RPA@r²SCAN gives tetragonal IrPdNi2Si2 (P4mm, no. 99) a formation enthalpy of -0.5 eV atom⁻¹.

MACE-MPA-0 (machine-learned potential) predicts that orthorhombic MnFeB2 (Amm2, no. 38) (+3% equibiaxial strain in (001)) has a strain energy of 16.96 meV atom⁻¹ and an average in-plane stress (tensile positive) of 10.86 GPa.

AM05 gives LaCaPtAl (R3m) a DOS near EF (about ±0.2 eV) of 1.105 states/eV per atom.

SevenNet-0 (machine-learned potential) gives orthorhombic Mo2PtCu (Pmm2, no. 25) a minimum optical phonon frequency ω_min at the Γ point (imaginary modes negative) of 51.08 cm⁻¹.